DFT results

S segregated to the Σ7 (21-30)[0001] symmetric tilt GB in hexagonal close-packed Ru (sitting substitutionally on Ru positions, solute excess counted as 3.28 solute atoms per nm²) was studied in LAK + Landauer transport (remark: the same calculation in r2SCAN missed its lab check on pure metals' clean boundaries; the solute changed the boundary's structure; may not be converged), where its change in specific resistance relative to the clean grain boundary equals 0.228 fΩ m², its resistance–area product (RA) equals 0.807 fΩ m², its mean electron reflectance equals 54.2 % and its area-normalised Landauer conductance, G/A equals 0.6716 ×10¹⁵ S/m².

Within PBEsol + Landauer transport, O at the asymmetric 60° grain boundary (-9 3 4)/(-5 -1 20) in C11b MoSi2 (putative ground state, 3.32 solutes/nm²) (remark: the same calculation in r2SCAN missed its lab check on pure metals' clean boundaries; the solute changed the boundary's structure; a lower structure may exist; sensitive to the cell, as the crystal has few channels) is found to have a change in specific resistance relative to the clean grain boundary of 5.6 fΩ m², a resistance–area product (RA) of 24.0 fΩ m², a mean reflection coefficient for electrons arriving from the (-9 3 4) grain of 75.1 %, a mean reflection coefficient for electrons arriving from the (-5 -1 20) grain of 79.5 % and an area-normalised Landauer conductance, G/A of 0.03216 ×10¹⁵ S/m².

Within PBEsol + Landauer transport, Co at the Σ5 (310)[001] symmetric tilt grain boundary in fcc Rh (substituting for Rh, 1.09 solute atoms per nm²) (remark: the same calculation in r2SCAN missed its lab check on pure metals' clean boundaries; what a magnetic solute adds depends strongly on the functional; may not be converged) is found to have a change in specific resistance relative to the clean grain boundary of -0.005 fΩ m², a resistance–area product (RA) of 0.538 fΩ m², a mean electron reflectance of 55.8 % and an area-normalised Landauer conductance, G/A of 1.038 ×10¹⁵ S/m².

Within PBEsol + Landauer transport, Mn_Al at the Σ5(310)[001] STGB in NiAl (CsCl structure) (solute coverage 3.86 atoms/nm²) (remark: the same calculation in r2SCAN missed its lab check on pure metals' clean boundaries; what a magnetic solute adds depends strongly on the functional; may not be converged) is found to have a change in specific resistance relative to the clean grain boundary of 0.111 fΩ m², a resistance–area product (RA) of 0.667 fΩ m², a mean electron reflectance of 40.2 % and an area-normalised Landauer conductance, G/A of 0.6023 ×10¹⁵ S/m².

Within r²SCAN + Landauer transport, H (interstitial) at a grain boundary in RuAl (CsCl prototype, symmetric tilt, Σ5 (310)[001]) (solute coverage 3.55 atoms/nm²) (remark: this method missed its lab check on pure metals' clean boundaries; may not be converged) is found to have a change in specific resistance relative to the clean grain boundary of -0.27 fΩ m², a resistance–area product (RA) of 2.12 fΩ m², a mean electron reflectance of 73.4 % and an area-normalised Landauer conductance, G/A of 0.3467 ×10¹⁵ S/m².

Within r²SCAN + Landauer transport, interstitial O at the asymmetric 35.4° grain boundary (1 -4 1)/(-11 -4 5) (Σ27) in fcc Cu (site ranked 30 of 91 from the most stable by a learned potential, 1.23 solute atoms per nm²) (remark: this method missed its lab check on pure metals' clean boundaries) is found to have a change in specific resistance relative to the clean grain boundary of 0.153 fΩ m², a resistance–area product (RA) of 0.320 fΩ m², a mean electron reflectance of 26.5 % and an area-normalised Landauer conductance, G/A of 0.8305 ×10¹⁵ S/m².

Ru at the Σ3 STGB (boundary plane (111), tilt axis [1-10]) in bcc Mo (sitting substitutionally on Mo positions, solute excess counted as 2.91 solute atoms per nm²) was studied in r²SCAN + Landauer transport (remark: this method missed its lab check on pure metals' clean boundaries; may not be converged), where its change in specific resistance relative to the clean grain boundary equals 0.15 fΩ m², its resistance–area product (RA) equals 0.936 fΩ m², its mean electron reflectance equals 53.1 % and its area-normalised Landauer conductance, G/A equals 0.5674 ×10¹⁵ S/m².

P_Cu substitution at the (101)[010] STGB in θ-CuAl2 (solute coverage 1.08 atoms/nm²) was studied in LAK + Landauer transport (remark: the same calculation in r2SCAN missed its lab check on pure metals' clean boundaries; a lower structure of the clean boundary exists; the solute hardly binds there; the solute's site lies off the boundary plane; may not be converged), where its change in specific resistance relative to the clean grain boundary equals 0.159 fΩ m², its resistance–area product (RA) equals 0.836 fΩ m², its mean electron reflectance equals 44.4 % and its area-normalised Landauer conductance, G/A equals 0.5319 ×10¹⁵ S/m².